DFT results

| crystal | space group | functional | remark | result |
|---|---|---|---|---|
| HfAs | #225 | PET-OMat-S (machine-learned potential) | - | bulk modulus 125 GPa |
| AlGa3O6 | R3 | PBEsol | doubtful: it includes the strain energy of another functional's geometry | energy of formation -2.25 eV per atom |